DFT results

We ran HSEsol on the (010) surface of monoclinic SrTa2O6 (strontium metatantalate) (space group #12) (7.7-Å-thick slab) and found that its calculated band gap is 5.25 eV. Experimentally, bulk SrTa2O6 (phase not stated) has a band gap of 4.4 eV (powder).

We ran HISS on FeSc2Si2 (space group Immm) and found that its calculated band gap is 0.00 eV.